formula & system & method & remark & energy of molecular adsorption, with negative values meaning bound [eV] \\
\hline
Ru(dmpd)2-dosed a-HfO$_{2}$, 6.7 OH/nm², i.e. O-H* + Ru(dmpd)2 → O-Ru(dmpd)* + Hdmpd & H2 adsorbed, in-plane cell area 1.19 nm² & HSE06-D3(BJ)//r²SCAN+rVV10 & not checked against measurements; one patch of a glass that a learned potential made; the precursor's own reaction is doubtful & -0.37 \\